First-principles data

| Compound | System | Method | Remark | Removal energy of the most easily removed site found, with surface species providing any ligands [eV] |
|---|---|---|---|---|
| Si(111), Cl-capped at every top Si atom, with F in place of 0.9 Cl per nm² | removal of one surface atom as SiF(g), surface unit cell of 1.15 nm² | HSE06//r2SCAN+rVV10 | not checked against measurements; an upper bound | 6.11 |